{"compound": "Ta monomer on Mo(211)", "method": "r2SCAN+rVV10", "remark": "the slab's magnetism may be an artefact", "shortest distance to an Mo atom at the most stable adsorption site [Å]": 2.49, "adatom height at the lowest-energy site, relative to the outermost atom of the clean surface [Å]": 1.16, "Bader charge in the most favourable adsorption site [e]": 0.21, "absolute value of the Hirshfeld-projected spin moment on the adatom, most stable site [Bohr magnetons]": 0.00}
{"compound": "amorphous oxide of In and Ga in the atomic ratio 1:2", "system": "O atom (bonded to 1 In and 2 Ga; 2.80 Å from the defect) at an O vacancy (charge +2; the missing O was bonded to 1 In and 2 Ga; nearest metals Ga at 1.8 Å, In at 2.1 Å, Ga at 2.6 Å, Ga at 3.2 Å and In at 3.3 Å)", "method": "HSE06 on r2SCAN geometries", "remark": "such values missed their lab check; a learned potential made the glass; includes a lasting rearrangement of the glass", "nuclear quadrupole coupling constant C_Q of ¹⁷O [MHz]": 5.63}
{"compound": "zircon-type ZrSiO4", "system": "nitrogen incorporated on the oxygen sublattice, charge +2, spin 1/2, about C1 symmetry, nucleus: Si with 3 O at 1.59 to 1.60 Å and 1 N at 1.83 Å, 1.83 Å from the atom with the most spin", "method": "PBEsol on HSE06 geometries", "remark": "a lower, rearranged state exists; the isotropic part lacks core polarization", "A_iso(²⁹Si) [MHz]": 19.4, "b(²⁹Si) (A∥ = a + 2b) [MHz]": 0.14}
{"compound": "amorphous oxide of In and Zn in the atomic ratio 1:5", "system": "O atom (bonded to 4 Zn; 2.93 Å from the defect) at interstitial H (charge -1; as a hydroxyl; nearest metals Zn at 2.3 Å, Zn at 2.3 Å, Zn at 2.6 Å, In at 2.6 Å and In at 2.6 Å)", "method": "r²SCAN", "remark": "such values missed their lab check; a learned potential made the glass; metals trap two of the electrons, and in HSE06 such forms are almost never as stable as charge +1; the sign means little, as η is near 1", "nuclear quadrupole coupling constant C_Q of ¹⁷O [MHz]": -1.98, "asymmetry parameter of the nuclear quadrupole interaction": 0.98}
{"compound": "polar orthorhombic HfO2 with Ce substituting for 12.5% of the cations", "system": "(111) film at +2% biaxial strain, one quasi-random Hf28Ce4O64 cell, uniform polarization reversal with the polar and spacer layers swapping roles", "method": "GGA-PBEsol", "remark": "not checked against measurements; another path to the same state is lower", "switching barrier E_b [meV per formula unit]": 54.9}
{"compound": "sinoite (Si2N2O)", "system": "chromium incorporated on the silicon sublattice, charge -1, spin 3/2, about C1 symmetry, nucleus: Si with 1 O at 1.64 Å and 3 N at 1.69 to 1.74 Å, 2.99 Å from the atom with the most spin", "method": "HSE", "remark": "the isotropic part lacks core polarization", "A_iso(²⁹Si) [MHz]": -8.71, "b(²⁹Si) (A∥ = a + 2b) [MHz]": -0.72}
{"compound": "amorphous In-Ga-Zn-O (In:Ga:Zn = 1:4:1)", "system": "nearest metal to an H on metal at an O vacancy holding two H (charge 0)", "method": "LAK ΔSCF on r2SCAN geometries", "remark": "not checked against measurements; a learned potential made the glass; some sites include a lasting rearrangement of the glass", "Ga 2p binding energy minus its mean value in the defect-free film (averaged over 11 Ga sites) [eV]": -0.14, "lowest shift in Ga 2p core-electron binding energy (ΔCEBE) among 11 gallium sites, measured from the gallium mean in the defect-free film [eV]": -0.52, "Ga 2p core-level binding energy shift relative to the Ga average in the defect-free film (maximum over 11 sites where the atom is Ga) [eV]": 0.14, "1σ width of the Ga 2p core-level shift (CLS) distribution for the 11 sites where that species is Ga [eV]": 0.19}
{"compound": "Ni2Al3", "space_group": "P-3m1", "system": "He trapped at a vacancy of Al, the lowest of the inequivalent Al sites, He next to 5 Ni and 3 Al, including the vacancy's formation, He taken from He gas, removed Al referred to the pure element", "method": "r2SCAN+rVV10 on rescaled r2SCAN geometries", "remark": "not checked against measurements; a lower form may have been missed", "solution energy without ZPE correction [eV]": 4.86, "E_sol incl. r2SCAN ZPE [eV]": 4.92}
{"compound": "ZnGaInO4", "space_group": "No. 10", "system": "pair made of interstitial oxygen and interstitial oxygen, with its cations ordered, net spin 1 μB at charge -1 and 0 μB at charge -2", "method": "HSE", "remark": "one charge is never the lowest (negative U); the pair isn't bound at some charges", "mass-weighted lattice relaxation ΔQ between the -1 and -2 charge states [amu^½ Å]": 2.89, "largest atom displacement on changing charge state, -1/-2 [Å]": 0.20}
{"compound": "2H-AlN", "system": "pair made of calcium incorporated on the aluminum sublattice and zinc incorporated on the aluminum sublattice, charge +1, spin 3/2, about Cs symmetry, nucleus: N with 2 Al at 1.86 Å, 1 Zn at 2.07 Å and 1 Ca at 2.19 Å, 3.74 Å from the atom with the most spin", "method": "HSE", "remark": "a state with opposed spins is lower; the ground state is unsure", "p-orbital spin population in the atom's PAW sphere [electrons]": 0.456}
{"compound": "solution-phase reaction HF + Si(OH)3(PH2) → SiF(OH)3 + PH3 (solvent: water)", "system": "undissociated molecules at 1 mol/L in pure water, no explicit solvent", "method": "DLPNO-CCSD(T)/CBS//B3LYP-D4 plus ωB97M-V/SMD solvation", "remark": "checked against only a few measurements; the continuum hydrates HF too weakly", "ΔG_rxn at 25 °C [kJ/mol]": -130.9}
{"compound": "amorphous Hf2Si2O5N2 network", "system": "reaction Si-O + NH3 → Si-NH2 + H-O of one molecule with one Si-O bond, at one 1.61 Å bond picked for a low transition state, with the attacked Si bonded to 3 O and 1 N, and the leaving O to 1 Si and 1 Hf at an angle of 166° to the bond, with the molecule beside it, before it reacts", "method": "r2SCAN+rVV10", "remark": "a learned potential made the glass; other bonds change too", "internuclear distance r between the attacked silicon and the leaving oxygen [Å]": 1.61, "Si–N distance (attacked atom to the molecule's N) [Å]": 3.50, "separation of the migrating hydrogen from the molecule-derived nitrogen [Å]": 1.02, "distance between the leaving-group oxygen and the transferring hydrogen [Å]": 2.58}
{"compound": "Co monomer at an A step (square microfacet) on Au(111)", "method": "GGA-PBEsol", "remark": "the same calculation in r2SCAN+rVV10 missed its lab check on metal adatoms", "atomic adsorption energy at the ascending step edge, relative to the free atom (negative if bound) [eV]": -4.185}
{"compound": "single Ru atom on freestanding pristine monolayer 1T-PtSe2", "method": "rev-vdW-DF2 on r2SCAN+rVV10 geometries", "remark": "the same calculation in r2SCAN+rVV10 missed its lab check; may not be converged; at its deepest site the atom has taken the place of one Pt, which it pushed off", "binding energy at the most stable site, relative to the free atom (positive = bound) [eV]": 4.54}
{"compound": "P-4m2 phase of GaAlAs2 with zinc substituted for 6.25% of its gallium atoms (6.8×10²⁰ dopants per cm³)", "system": "ordered alloy, periodic array of neutral dopants, at the undoped r2SCAN lattice, no spin-orbit coupling", "method": "TASK on r2SCAN geometries", "remark": "not checked against measurements", "Fermi velocity relative to that of the undoped band, corrected for supercell zone folding": 0.98, "unfolded-band spectral weight at k_F [%]": 94, "relative Zn weight in the band's Fermi-surface states [%]": 2.8, "contribution of the replaced host atom to the band at the Fermi surface before doping [%]": 0.9}
{"compound": "O interstitial at SiO2/4H-SiC interfaces on the two polar faces", "system": "2.0 Å into the amorphous SiO2 from interface 2, the C face, (000-1), of 4H-SiC against SiO2, bonded to 1 O + 1 Si at charge 0, bonded to 2 Si at charge -2", "method": "TASK", "remark": "one site in one model; its rebonding leaves an atom further out short of a bond; not converged with the cell's size; its depth differs with its charge; the same calculation in HSE06 missed its lab check", "U_eff (q = -1) [eV]": 1.58}
{"compound": "amorphous oxide of In and Zn in the atomic ratio 2:1", "system": "O atom (bonded to 3 In and 1 Zn at 1.93 to 2.28 Å), defect-free, quenched sample 5", "method": "HSE06 on r2SCAN geometries", "remark": "such values missed their lab check; a learned potential made the glass", "nuclear quadrupole coupling constant C_Q of ¹⁷O [MHz]": 1.69}
{"compound": "wurtzite GaN", "system": "pair made of iron incorporated on the gallium sublattice and interstitial nitrogen, net spin 3 μB at charge +1 and 4 μB at charge 0, in a metastable form at charge +1", "method": "DD-r2SCAN", "remark": "may be a broken-symmetry spin state; such values missed their lab check", "vertical optical emission energy, conduction band to defect, charge +1 before capture [eV]": 1.14, "vertical photoionization energy for electron emission from charge state 0 [eV]": 2.51, "E_em for hole capture at q = 0 (vertical, if radiative) [eV]": 1.18, "vertical optical ionization energy, hole to the valence band, initial charge state +1 [eV]": 2.55}
{"compound": "bare (101)-oriented anatase TiO2 substrate", "system": "ordered monolayer of the carboxylic acid C13H23F3O2 (R-COOH → RCOO* + H*, R = 12,12,12-trifluorododecyl, H* on a surface anion), 3.88 molecules per nm², 3 per cell", "method": "r2SCAN+rVV10 on rev-vdW-DF2 geometries", "remark": "not checked against measurements; protons moved, so the layer isn't quite the equation's product", "reaction energy per molecule relative to the uncoated surface and gas-phase molecules (negative = favorable) [eV]": -2.41}
{"compound": "breaking of the W-O bond in a cluster model of WO3, WO2(OH)-OWO2OH, on reaction with HF in the aqueous phase", "system": "no further explicit waters, etchant at 1 mol/L, a path on which the metal first binds the new group", "method": "ωB97M-V/SMD//B3LYP-D4", "remark": "this method missed its lab check; the metal has fewer neighbors than in many solids, so may react far more easily than its film; the metal may hold too few waters; ωB97M-V's barriers on metals are below measured ones; forms with a further bridge, which can be much lower, were left out", "gas-phase electronic energy component of the Gibbs free energy of activation at 25 °C [kJ/mol]": 26.1, "continuum solvation contribution to ΔG‡ at 25 °C [kJ/mol]": 18.9, "zero-point vibrational energy (ZPVE) contribution to the Gibbs energy of activation at 25 °C [kJ/mol]": -3.7, "thermal enthalpy term ΔH‡_therm of the Gibbs energy of activation at 25 °C [kJ/mol]": -2.0, "entropic barrier −TΔS‡ at 25 °C [kJ/mol]": 3.4}
{"compound": "gaseous MoH2(EtCp)I", "method": "ωB97M-V//ωB97X-D3(BJ)", "2S+1 (ground state)": 1}
{"compound": "ferroelectric orthorhombic HfO2", "system": "indium incorporated on the hafnium sublattice, charge 0, spin 1/2, about C1 symmetry, nucleus: Hf with 7 O at 2.09 to 2.24 Å, 3.54 Å from the atom with the most spin", "method": "r2SCAN on HSE06 geometries", "remark": "a lower, rearranged state exists; the electron may be partly the host's own; the isotropic part lacks core polarization", "¹⁷⁷Hf isotropic hyperfine parameter a_iso [MHz]": -12.8, "dipolar ¹⁷⁷Hf hyperfine coupling constant T (A∥ = a_iso + 2T) [MHz]": -0.34}
{"compound": "amorphous Ga2O3", "system": "O atom (bonded to 3 Ga; 2.86 Å from the defect) at an O vacancy holding one H (charge -1; as H on metal; the missing O was bonded to 3 Ga; nearest metals Ga at 2.0 Å, Ga at 2.0 Å, Ga at 2.6 Å, Ga at 2.7 Å and Ga at 3.0 Å)", "method": "LAK on r2SCAN geometries", "remark": "such values missed their lab check; a learned potential made the glass; metals trap two of the electrons", "nuclear quadrupole coupling constant C_Q of ¹⁷O [MHz]": 4.85}
{"compound": "bare m-ZrO2(-111) surface", "system": "C atom (bonded to 2 C and 2 Co) of intact adsorbed dicobalt hexacarbonyl tert-butylacetylene, coverage 0.75 per nm²", "method": "r2SCAN ΔSCF on r2SCAN+rVV10 geometries", "remark": "not checked against measurements; at best metastable, as a reacted form is lower; less sure, as electrons probably drifted into a level that the hole pulls down", "core-level C 1s binding-energy shift (relative to C bonded to 2 C and 2 Co in gaseous CCTBA) [eV]": -1.33, "final-state (screening) part of the C 1s shift (relative to C bonded to 2 C and 2 Co in gaseous CCTBA) [eV]": -0.90}
{"compound": "Ni(Me-amd) adsorbed on Si-terminated NiSi2(111) precovered with 5.2 CH3 per nm²", "system": "1.15 nm² cell, Me-amd: N,N'-dimethylacetamidinate", "method": "RPBE//rev-vdW-DF2", "remark": "the same calculation in rev-vdW-DF2 missed its lab check on clean surfaces", "E_form using solid Ni and CH4, NH3 and H2 gases as references [eV]": 5.03, "change in adsorption energy relative to the clean surface (positive = weaker binding) [eV]": 1.02}
{"compound": "CH3NC(CH3)NC adsorbed on Co(0001)", "method": "r2SCAN+rVV10//rev-vdW-DF2", "remark": "the same calculation in rev-vdW-DF2 missed its lab check", "energy of formation from CH4(g), NH3(g) and H2(g) [eV]": 5.23}
{"compound": "CdTe", "space_group": "F-43m", "system": "in tension along [211], other stresses relaxed", "method": "GGA-PBEsol", "true tensile stress σ at ε = 1% [GPa]": 0.40, "true tensile stress σ at ε = 2.5% [GPa]": 1.00, "true tensile stress σ at ε = 5% [GPa]": 2.06, "true tensile stress σ at ε = 7.5% [GPa]": 3.09, "true tensile stress σ at ε = 10% [GPa]": 4.08, "true tensile stress σ at ε = 12.5% [GPa]": 4.99}
{"compound": "gas-phase ion-pair formation e⁻ + MoF5(SMe) → MoF5⁻ + SMe⁺ (rearranged) + e⁻", "method": "r2SCAN-D4//ωB97X-D3(BJ)", "remark": "not checked against measurements", "thermochemical threshold at 0 K [eV]": 6.84}
{"compound": "amorphous In-Ga-Zn oxide (In:Ga:Zn = 3:2:1)", "system": "O atom (bonded to 1 In and 2 Ga at 1.84 to 2.15 Å), defect-free, quenched sample 8", "method": "r²SCAN", "remark": "such values missed their lab check; a learned potential made the glass", "nuclear quadrupole coupling constant C_Q of ¹⁷O [MHz]": 5.48, "asymmetry parameter of the nuclear quadrupole interaction": 0.24}
{"compound": "alpha-cristobalite SiO2 (101) surface carrying 4.9 × 10¹⁴ single silanols/cm²", "system": "band of the Si-O stretch of OH bonded to Si (mixed with the bend of OH bonded to Si; motion of the slab's own bonds; 2 modes per cell) at the reacting site after the step O-Mo(NMe2)3* → O-MoH(NMe2)2* + MeN=CH2 (earlier: Mo(NMe2)4 binds at O-H and loses NMe2 as HNMe2), 1.6 nm² cell", "method": "r2SCAN+rVV10", "remark": "the product may have lower forms", "average bond length for the stretching mode [Å]": 1.622, "axial component of the bond's Cartesian interatomic force constant [eV/Å²]": 26.8, "weight of the assigned motion in the band [%]": 60}
{"compound": "amorphous In-Ga-Zn-O (In:Ga:Zn = 2:3:1)", "system": "O atom (bonded to 3 In and 1 Ga; 3.03 Å from the defect) at interstitial H (charge +1; as a hydroxyl; nearest metals Ga at 2.5 Å, In at 2.6 Å, In at 2.8 Å, In at 2.8 Å and In at 3.1 Å)", "method": "HSE06 on r2SCAN geometries", "remark": "such values missed their lab check; a learned potential made the glass", "nuclear quadrupole coupling constant C_Q of ¹⁷O [MHz]": -2.74}
{"compound": "reaction SiHCl3* → SiHCl2* + Cl* on Co/Si-terminated CoSi(100) precovered with 8.5 Cl per nm²", "system": "1.17 nm² cell", "method": "harmonic transition-state theory on optB88-vdW//rev-vdW-DF2", "remark": "the same calculation in rev-vdW-DF2 missed its lab check on clean surfaces' barriers; the saddle has no imaginary mode on a rigid slab; the layer rearranges into a higher form than its reference, and a lower one may exist; any barrier to entering the layer is left out", "base-10 logarithm of the reaction probability per incident gas molecule at 300 °C, if not blocked by the layer": -28.4}